an O vacancy with added H near the interface of orthorhombic Hf0.5Zr0.5O2(100) on amorphous SiO2 (in orthorhombic Hf₀.₅Zr₀.₅O₂, 0.7 Å from interface 1) was studied in TASK (remark: one site in one model; shallow levels aren't counted; the passivant doesn't stay bonded at the defect; includes a wider rearrangement of the stack; its depth differs with its charge), where its lowest-energy charge state with the Fermi level at the valence-band maximum of orthorhombic Hf₀.₅Zr₀.₅O₂ equals 3 e and its stable charge state with the Fermi level at the CBM of orthorhombic Hf₀.₅Zr₀.₅O₂ equals 0.00 e.